Computed values

[hybrid DFT (HSE06)] Pb2UO2(TeO3)3 (P21/c): calculated Eg = 3.43 eV
[GW (G0W0@r²SCAN)] Cd3Se2S (Cc, #9): calculated Eg = 1.89 eV
[hybrid DFT (HSE06)] Co4PdSe8 (F-43m, #216): calculated Eg = 0.00 eV
[DFT (r2SCAN)] Tm2Pt (Pnma, #62) (remark: 4f levels left out): calculated Eg = 0.00 eV
[DFT (r2SCAN)] Sr3Ag2Au (Cmmm, #65): calculated Eg = 0.00 eV
[DFT (r2SCAN)] Hf2Ni3Zn (P4mm): calculated Eg = 0.00 eV
[hybrid DFT (HSE06)] CsMgNpTe3 (Cmcm): calculated Eg = 1.77 eV
[r²SCAN+U] MgFeO3 (Pnma, #62): calculated Eg = 0.00 eV
[hybrid DFT (HSE06)] AgSeO4 (Pnma, #62): calculated Eg = 2.03 eV
[hybrid DFT (HSE06)] Cs5Rb3Br8 (R-3m, #166): calculated Eg = 5.50 eV
[hybrid DFT (HSE06)] Rb2HgNpCl6 (R-3, #148): calculated Eg = 2.14 eV
[hybrid DFT (HSE06)] ZnNiVO(PO4)2 (Pnma, #62): calculated Eg = 3.49 eV
[hybrid DFT (HSE06)] CsTl2NbBr8 (P2/m, #10): calculated Eg = 1.16 eV
[hybrid DFT (HSE06)] CuMo2O7 (P2/c, #13): calculated Eg = 3.55 eV
[DFT (r2SCAN)] Pd13Pt3 (Amm2, #38): calculated Eg = 0.00 eV
[DFT (r2SCAN)] CsRbSb2O4 (C2, #5): calculated Eg = 2.73 eV
[DFT (r2SCAN)] VRh3Zn2 (P4/mmm, #123): calculated Eg = 0.00 eV
[hybrid DFT (HSE06)] Cs3AcAs2O6 (P-3m1): calculated Eg = 4.55 eV
[hybrid DFT (HSE06)] CaAl2O4 (calcium monoaluminate) (P21/c, #14): calculated Eg = 6.26 eV
[hybrid DFT (HSE06)] NaGd(NH2)4 (C2/c, #15): calculated Eg = 4.30 eV
[hybrid DFT (HSE06)] Mg2Ni3O8 (C2/m, #12): calculated Eg = 2.60 eV
[hybrid DFT (HSE06)] BaCaCuF7 (P21/c, #14): calculated Eg = 3.62 eV
[DFT (r2SCAN)] orthorhombic Pd2Sn: calculated Eg = 0.00 eV; vs measured: band gap = 0 eV (C37, a metal, no gap)
[DFT (r2SCAN)] Ti5ZnAl2 (I4/mmm, #139): calculated Eg = 0.00 eV